formula	symmetry	case	functional	average DOS within approximately ±0.4 eV of the Fermi level [states/eV per atom]
NiSi2	Fm-3m, cubic	Bi at the Ni position, substituted fraction x = 1/16	HSE06	0.248